Calculated properties

optB86b-vdW+U gives monoclinic C10H24N2NiO6 [C2] a maximum spin magnetic moment on a single atom of 1.799 μ_B.

MACE-MPA-0 (machine-learned potential) gives orthorhombic InAsSTe2 [Imm2] an average volume per atom of 28.6 Å³/atom.

MACE-MPA-0 (machine-learned potential) gives orthorhombic intermetallic Ta2CuCo3Ni2 [Cmmm] a bulk modulus B of 232 GPa.

MACE-MPA-0 (machine-learned potential) gives tetragonal intermetallic Ru2CoAl3 [P4/mmm] a G_VRH of 117.4 GPa, an aggregate Young's modulus Y (VRH) of 291.5 GPa, a C11 of 334.2 GPa, a C12 of 112.6 GPa, a C13 of 110.4 GPa and a C33 of 355.6 GPa.

hybrid DFT (HSE06) predicts that triclinic HgIn2PbI3Cl [P-1] (P1 chemical order, 47% hetero-pairs) has a theoretical band gap E_g of 1.31 eV.

DFT (r2SCAN) predicts that cubic cesium vanadium nitride CsVN2 [Fd-3m] ([110] axis strained uniaxially by -0.5%) has an average volume per atom of 18.0 Å³/atom.

DFT (r2SCAN) predicts that anti-CdI2-type Ta2C (biaxial ε_∥ = +1.5%, (11-20) plane) (remark: doubtful) has a ⟨v_F⟩ of 4.336 10⁵ m/s.

DFT (r2SCAN) predicts that MnS2 [R-3m] (on the lattice of TiS2) has a total magnetic moment per atom of 1.00 μB per atom.